CrGa₂TeO₈ (space group Cmmm, No. 65); r²SCAN; largest atomic spin magnetic moment 2.121 Bohr magnetons
CrRbSe₂ (space group R-3m, No. 166), UUDD spin arrangement; r²SCAN; largest atomic spin magnetic moment 2.884 Bohr magnetons; E − E(FM start) 53.13 meV per Cr atom
SmAgSe₂ (space group R-3m, No. 166); r²SCAN; largest atomic spin magnetic moment 5.128 Bohr magnetons
MnCa₂I₆ (space group P-31m, No. 162), at 2 GPa; rev-vdW-DF2; largest atomic spin magnetic moment 4.318 Bohr magnetons; MAE (positive for easy axis) -0.012 meV/atom; E_MCA/V (easy axis positive) -0.054 MJ/m³; orbital moment of the most magnetic element 0.028 Bohr magnetons
MnNa₂F₆ (space group C2/m, No. 12), constrained to the Ag₂MnF₆ lattice; r²SCAN; largest atomic spin magnetic moment 2.532 Bohr magnetons
BiOsCa₂O₆ (space group R-3, No. 148), ε_biax = -3% in the (0001) plane, all other strains zero; r²SCAN; largest atomic spin magnetic moment 2.118 Bohr magnetons; median optical transition energy 5.057 eV; energy difference ΔE with respect to the unstrained lattice 32.85 meV/atom; direction-averaged in-plane stress σip (positive for tension) -13.16 GPa
C₁₄H₁₀Br₄FeS₉ (space group P-1, No. 2), at 4 GPa; HSE06+D3(BJ); largest atomic spin magnetic moment 3.934 Bohr magnetons
Rb2MnBr4 (space group I4/mmm); TASK (remark: not the ground state); largest atomic spin magnetic moment 4.559 Bohr magnetons
MgCo2F6 (space group P-31m); vdW-DF-cx; largest atomic spin magnetic moment 2.669 Bohr magnetons
Cr₄YCa₃O₁₂ (space group Pm, No. 6); r²SCAN; largest atomic spin magnetic moment 2.390 Bohr magnetons
C6H23N3NiO7Te (space group P-1); B3LYP; largest atomic spin magnetic moment 1.670 Bohr magnetons
C₈H₂₀AsLiO₄ (space group C2/c, No. 15), at 9 GPa; mTASK; largest atomic spin magnetic moment 0.845 Bohr magnetons
Pu₂O₂Te (space group P-3m1, No. 164); GGA-PBEsol; largest atomic spin magnetic moment 4.231 Bohr magnetons
ZrCuF₆ (space group I4/m, No. 87); HLE17; largest atomic spin magnetic moment 0.787 Bohr magnetons
Ce5Zn3 (space group P63/mcm), on the lattice of La5Zn3; GGA-PBEsol; largest atomic spin magnetic moment 0.941 Bohr magnetons
FeMnRb₂C₆N₆ (space group Fm-3m, No. 225); mBEEF; largest atomic spin magnetic moment 4.532 Bohr magnetons